Calculated properties

Calculations on a B substitutional on C complexed with a B substitutional on Si in 4H-silicon carbide (P6$_3$mc, #186) (4H, q = 0, sites: C (4 Si at 1.89 Å) and Si (4 C at 1.89–1.90 Å)) with r2SCAN meta-GGA (remark: such values missed their lab check) yield a Si 2p core-electron binding energy shift ΔCEBE referenced to defect-free bulk (initial-state model, mean of 2 atoms at a distance of 3.8 Å from the defect centre) of 0.15 eV, an initial-state C 1s core-level binding energy shift relative to the pristine crystal, averaged over 2 atoms at 4.0 Å from the defect center (lower value of 2 inequivalent site types at that distance) of 0.09 eV and an initial-state C 1s core-level binding energy shift relative to the pristine crystal for an atom 4.0 Å from the defect center (higher value of 2 inequivalent site types at that distance) of 0.17 eV.

Calculations on Si-doped GaP (F-43m, 7.7×10²⁰ cm⁻³, 3.12% of P sites substituted) (regularly spaced neutral dopants, constrained to the pristine r2SCAN cell, no SO coupling) with HSE06 on r2SCAN geometries (remark: not checked against measurements) yield a Fermi energy below the valence band edge for jellium doping of the pure host to the same hole density of 0.223 eV.

Calculations on one N$_2$ molecule on free-standing monolayer 1H-MoS$_2$ with two S vacancies, one in each face at the closest possible separation with rev-vdW-DF2 on r2SCAN+rVV10 geometries (remark: r2SCAN+rVV10 missed its lab check on the few such cases measured; the molecule can also react with the sheet) yield an adsorption energy at the physisorption minimum (negative for binding) of -0.137 eV.

Calculations on the reaction Ti(CH3)2Cp2(g) + 5 Al(CH3)3(g) + 17/2 H2(g) → Al3Ti(s) + 2 AlCp(g) + 17 CH4(g) with optB88-vdW//rev-vdW-DF2 (remark: this method missed its lab check, putting depositions too far uphill) yield a ZPE-uncorrected reaction energy (electronic energies only) of -8.83 eV, a ΔG$_{rxn}$ (200 °C, each gas at 1 bar) of -8.97 eV, a ΔG$_{rxn}$ (300 °C, each gas at 1 bar) of -9.27 eV and a ΔG$_{rxn}$ (400 °C, each gas at 1 bar) of -9.50 eV.

Calculations on a C substitutional on O complexed with a Mg substitutional on Zr in monoclinic zirconia (P2$_1$/c, #14) (charge 0, spin 1, on the O site with 3 Zr at a mean 2.09 Å, about C1 symmetry, nucleus: Zr with 6 O at 2.11 to 2.20 Å and 1 C at 2.36 Å, 2.36 Å from the atom with the most spin) with r2SCAN on HSE06 geometries yield a ⁹¹Zr quadrupole coupling constant C$_Q$ of -43.0 MHz and an integrated spin magnetization in the atom's Voronoi volume of 0.095 electrons.

Calculations on Sn diffusion in Rh (bulk) with r2SCAN meta-GGA (remark: this method missed its lab check) yield a relative energy of substitutional Sn, referenced to the most stable Sn state there of 0.00 eV and an energy of the Sn_Rh–v_Rh pair above the most favourable Sn configuration there of 1.50 eV.

With PBEsol on r2SCAN geometries, we obtain for the recoil ejection of Hf from the surface of clean monoclinic HfO$_2$($\bar{1}$11) surface (Hf atom held by 6 Hf-O bonds to the surface, 0.91 Å below the outermost atom, recoil direction 50° from the outward normal with random open azimuth, 1.31 nm² cell, 0 K) (remark: not checked against measurements) a ΔE for removal of neutral Hf to infinity (all atoms frozen) of 24.70 eV.

With r2SCAN with semicore states, we obtain for an O atom (bonded to 1 Ga and 3 Zn at 1.84 to 2.18 Å) in amorphous Ga-Zn-O with Ga:Zn = 1:2 (quenched sample no. 3, free of defects) (remark: such values missed their lab check; a learned potential made the glass; the sign means little, as η is near 1) a C_Q(¹⁷O) of 2.93 MHz.

With DD-RSH-CAM, we obtain for the Si interstitial in tetragonal perovskite barium titanate (remark: the perfect host is probably unstable at 0 K; a lower state may be missing; this method missed its lab check) a (4+/3+) transition level below the conduction band of 0.04 eV.

Calculations on BAs:O (F-43m, [O] = 1.1×10²¹ cm⁻³, 3.12% of the As sublattice) (periodically arranged neutral dopants, cell fixed to the undoped r2SCAN one, site point group mm2, spin-orbit interaction omitted) with LAK on r2SCAN geometries (remark: not checked against measurements; another form is close in energy, and other methods may prefer it) yield a calculated mean energy of the second-lowest majority-spin in-gap impurity band relative to the VBM of 0.84 eV, a calculated second-lowest majority-spin gap impurity band minimum relative to the VBM of 0.67 eV, a calculated top of the second-lowest majority-spin impurity band in the gap above the valence band edge of 1.03 eV, a band filling of the second-lowest majority-channel impurity band inside the gap of 0.0 %, an O site projection of the second-lowest spin-majority in-gap defect band of 4 % and a neighbor-atom character around O of the second-lowest in-gap impurity band in the majority-spin channel of 52 %.

With PBEsol ΔSCF on r2SCAN+rVV10 geometries, we obtain for a Ga atom (in C4H10Ga; bonded to 2 C, and to 2 O of the surface) of reacted GaEt3 (split into C4H10Ga (on O) and C2H5 (on Ga)) on clean β-Ga$_2$O$_3$(010) surface (at a coverage of 0.73/nm²) (remark: not checked against measurements; the surface is metastable, as it has a lower form; other products may be lower) a Ga 2p3/2 BE shift relative to Ga with 3 C neighbors in free GaEt3 molecules of 0.07 eV.

With rev-vdW-DF2, we obtain for an ordered monolayer of the sulfonic acid C4H10O3S (R-SO3H → RSO3* + H*, R = butyl, H* on a surface anion) on pristine (110) surface of rutile SnO$_2$ (Γ = 3.11 molecules nm⁻², 2/cell) (remark: not checked against measurements; sensitive to the slab's thickness) a per-molecule reaction energy ΔE$_r$ (from the uncoated surface and gaseous reactant, ΔE$_r$ < 0 favorable) of -2.88 eV and an areal reaction energy ΔE/A (uncoated surface and gas as reference, ΔE < 0 favorable) of -8.9 eV/nm².

Calculations on intact adsorbed SiF4 on bare TiO$_2$ anatase (101) surface (at a coverage of 0.86/nm²) with r2SCAN on r2SCAN+rVV10 geometries (remark: at best metastable, as a reacted form is lower) yield a ΔE$_{vac}$ relative to the adsorbate-free surface of 0.73 eV.

With PBEsol ΔSCF on r2SCAN+rVV10 geometries, we obtain for an O atom (in OH; bonded to H, and to Si and Ge of the surface) of reacted H2O2 (split into OH (on Ge and Si) and OH (on Si)) on pristine Si$_{0.5}$Ge$_{0.5}$(100) with buckled dimers in a p(2×2) arrangement (at a coverage of 0.82/nm²) (remark: one random arrangement of the alloy; other products may be lower) an O 1s BE (vs. E$_{vac}$ of the adsorbate-free surface, one-point calibration to experiment) of 538.04 eV.

Calculations on 2H-MoS2 (P63/mmc) with F on 6.25% of the S sites (2.3×10²¹ cm⁻³) (bulk layered crystal, periodic array of neutral dopants, at the undoped r2SCAN+rVV10 lattice, site symmetry m, no spin-orbit coupling) with TASK on r2SCAN+rVV10 geometries (remark: not checked against measurements; another form is close in energy, and other methods may prefer it) yield a dopant-induced energy shift of the lowest level arising from conduction-band-edge splitting in the majority-spin channel of -0.311 eV, a lowest majority-spin CBM sublevel spectral weight of 14 %, a doping-induced shift of the second-lowest sublevel of the split conduction band edge (majority spin) of -0.064 eV, a spectral weight of the second-lowest level into which the conduction band edge splits, majority spin of 21 %, a ΔE on doping of the third-lowest level into which the CB edge splits, majority spin of 0.026 eV and a SW of the third-lowest conduction-band-edge sublevel, majority spin of 18 %.

Calculations on an Ag substitutional on Zn complexed with a Li substitutional on Zn in zinc oxide (most stable geometry for each charge state) with DD-r2SCAN (remark: the pair may not be bound; not checked against measurements) yield a trace of the relaxation volume tensor for q = -2, E$_F$ at the VBM of 3.7 Å^3, a ΔV$_{rel}$ (q = -2, E$_F$ = E$_C$) of -1.3 Å^3, a sensitivity of the defect formation energy to biaxial tensile strain in the (001) plane, charge state -2, electron chemical potential at the VBM of -28 meV/%, a strain sensitivity of the defect formation energy under [100] uniaxial tensile stress, signed minimum over orientations (q = -2, Fermi level at VBM) of -8 meV/% and a maximum strain derivative of the defect formation energy over orientations, uniaxial tension along [100], charge state -2, Fermi level at the VBM of -6 meV/%.

With r2SCAN+rVV10, we obtain for the reaction P-O + HBr → P-Br + H-O of one molecule with one P-O bond in amorphous phosphosilicate with a 1:8 phosphorus-to-silicon atom ratio (represented by Si$_{32}$P$_4$O$_{74}$) (once the molecule has reacted with one 1.6 Å bond between the attacked P (bonded to 4 O) and the leaving O (bonded to 2 P, bond angle 133°), selected for its low transition state) (remark: the glass is a bond-switching model) a distance between the attacked P and the leaving O of 2.88 Å, a distance between the attacked P and the Br of the molecule of 2.17 Å, a distance between the Br of the molecule and the transferred H of 3.33 Å and an O(leaving)–H(transferred) distance of 1.01 Å.

Calculations on the reaction Ge-Se + H2 → Ge-H + H-Se of one molecule with one Ge-Se bond in amorphous-phase GeSe (attack on Ge bonded to 3 Se, cleaving one typical 2.52 Å bond to Se that bridges 2 Ge at 109°) with rev-vdW-DF2 on r2SCAN+rVV10 geometries (remark: barely checked against measurements; a learned potential made the glass; probably about 0.2 eV too low, to judge by coupled cluster on molecules; the attacked bond doesn't fully break; includes a lasting rearrangement of the glass) yield a TS energy (relative to the isolated molecule and bare glass) of 1.70 eV.

With DFT (PBEsol), we obtain for vanadium (V, which isn't a vacancy) on Nb's site next to a vacancy of Nb in Nb (Im-3m) (in the lowest form on its migration path) a solute local moment of 0.0 Bohr magnetons and a change in total magnetic moment due to the defect of 0.0 Bohr magnetons.

With HISS, we obtain for substitutional nitrogen (N_O) near the interface in an amorphous Al$_2$O$_3$-on-InGaZnO$_4$ stack, both layers amorphous (2.7 Å into the amorphous InGaZnO4 from interface 2, at a site bonded to 1 Ga + 2 In + 1 Zn, Fermi level at the VBM of amorphous InGaZnO4, against N2 molecules and O2 molecules) (remark: one site in one model; a nearby site is lower; a lower state of another sort isn't counted; includes a wider rearrangement of the stack; an unsure charge correction; not checked against measurements) a defect formation energy E$_f$ for q = +3 of -3.10 eV.

Calculations on the aqueous conversion of [Te(HO2)(OH)3] (seesaw, singlet, ligand bound by 1 O, protonated at O) to [TeO(HO2)(OH)] (trigonal pyramidal, singlet, ligand bound by 1 O, protonated at O) (balanced by liquid water; ligand, in any protonation state: peroxide) with ωB97M-V/SMD//B3LYP-D4 with no outer waters (remark: not checked against measurements) yield a Gibbs energy change under standard-state conditions at 25 °C of 4.8 kJ mol⁻¹.

With r2SCAN ΔSCF on r2SCAN+rVV10 geometries, we obtain for an N atom (bonded to 2 C and Al, and to Ir of the surface; one of 2 alike) of intact adsorbed Al(NMe2)3 on adsorbate-free Ir (111) facet (at a coverage of 0.98/nm²) (remark: not checked against measurements) a core-level N 1s binding-energy shift (relative to N bonded to 2 C and Al in gaseous Al(NMe2)3, after adding the adsorbate-free surface's work function) of 0.40 eV, an initial-state part of the N 1s shift (relative to N bonded to 2 C and Al in gaseous Al(NMe2)3, after adding the adsorbate-free surface's work function) of 3.11 eV and a final-state (screening) part of the N 1s shift (relative to N bonded to 2 C and Al in gaseous Al(NMe2)3, after adding the adsorbate-free surface's work function) of -2.71 eV.

Calculations on the band of the Ge-H stretch of GeH bonded to three Si (one mode per cell) at the reacting site before the step Br* + H* → HBr(g) (at neighbouring atoms of two dimers in one row (Ge-Br and Ge-H)) on (001) face of silicon (2×1 structure, rest of the surface covered with H) (lateral cell size 2.4 nm²) with rev-vdW-DF2 (remark: not checked against measurements) yield an IR intensity per cell with the field normal to the surface of 17 km/mol.

With r2SCAN on HSE06 geometries, we obtain for a Mn substitutional on Ti in antiferrodistortive strontium titanate (charge -1, spin 2, about C1 symmetry, nucleus: Ti with 6 O at 1.83 to 2.04 Å, 3.91 Å from the atom with the most spin) (remark: hardly checked against measurements for such a metal; some of the distortion may be the host's own; in a test radical the isotropic part was over 25% off the all-electron value) an A$_{iso}$(⁴⁷Ti) of -1.04 MHz and a dipolar hyperfine constant T for ⁴⁷Ti (A∥ = a$_{iso}$ + 2T) of -0.26 MHz.

With DFT-LDA, we obtain for zinc-blende-type AlN alloyed with Sr and Ge at cation fractions of 4.17% and 4.17%, respectively (unstressed, disorder represented by a single Al$_{44}$Sr$_2$Ge$_2$N$_{48}$ quasirandom cell) (remark: the same calculation in HSE06 missed its lab check) a calculated energy gap (counting any defect levels) of 1.79 eV.

With CCSD(T)//ωB97X-D3(BJ), we obtain for the vapor-phase conversion of Al(C$_2$H$_5$)$_3$ and CF$_3$ into Al(C$_2$H$_4$)(C$_2$H$_5$)$_2$ and CHF$_3$ by an abstraction mechanism a ΔH$_{rxn}$ at 298 K of -84.6 kJ mol⁻¹.

With r2SCAN ΔSCF on HSE06 geometries, we obtain for a Zr atom (bonded to 5 O at 1.98 to 2.14 Å; 2.2 Å from the defect's centre; 1.0 Å into the amorphous ZrO2 from the interface) at an O vacancy (charge +2; 0.1 Å into the amorphous Al2O3 from the interface) in a stack of amorphous ZrO2 on amorphous Al2O3 (remark: atoms' shifts narrowly missed their lab check; one small model of the interface; includes a wider rearrangement of the stack; atoms move off their sites; the defect has rebonded away from its first site) a zirconium 3d binding energy minus its average over the interior of the amorphous ZrO$_2$ lacking the defect of 0.56 eV.

Calculations on Cl on Te's site next to P on Te's site in zinc-blende CdTe (F-43m) (charge 0, Cs symmetry, local vibrational mode: the 2nd highest of 4) with HSE06 at r2SCAN's lattice yield a harmonic vibrational frequency (64-site supercell, single k-point) of 310 cm^-1.

Calculations on the reactant complex of the gas-phase ligand exchange Ti(CH3)Cl3 + SiH3N(CH3)2 → Ti(N(CH3)2)(CH3)Cl2 + SiH3Cl (singlet) with ωB97M-V//ωB97X-D3(BJ) (remark: not checked against measurements) yield an enthalpy minus the summed enthalpies of the isolated reactants, all at 298 K of -44.3 kJ mol⁻¹.

Calculations on the gas-phase ligand-exchange reaction IrH$_2$F$_4$ + SiH$_4$ → IrH$_3$F$_3$ + SiH$_3$F with CCSD(T)//ωB97X-D3(BJ) (remark: not checked against measurements; a species has a lower, rearranged form; strong spin-orbit coupling is left out; a species is a high-lying quartet, not what would really form) yield a ΔH$_{rxn}$ at 298 K of -55.4 kJ mol⁻¹.

With DFT (PBEsol), we obtain for Mo on W's site next to interstitial H in 2H-WS2 (P63/mmc) (2H polytype, at the measured lattice, charge +1, Cs symmetry) an average H–W bond length over 3 bonds to the defect H of 1.852 Å.

Calculations on a single Ta adatom at a close-packed step on the Pt(100) surface with RPBE (remark: the adatom is metastable, as it's lower once it enters or rearranges the surface) yield an E$_{step}$ − E$_{terrace}$ (adatom at the lower step edge) of -0.432 eV.